{"formula": "rearranged form of bare monoclinic HfO2(001), then modified (O replaced by 2 Cl: 2.8 per nm²)", "case": "recoil ejection of HfCl from the surface, kick along the outward normal to the group HfCl as a whole with ligands that it shared with its neighbours, which has 5 Hf-O, 1 Hf-Cl and 1 Cl-Hf bonds to the surface and whose Hf lies 3.62 Å below the highest atom, 1.06 nm² cell at 0 K", "xc": "r2SCAN+rVV10 on r2SCAN geometries", "remark": "not checked against measurements", "rigid separation energy of neutral HfCl from the surface (no atoms relaxed) [eV]": 21.48}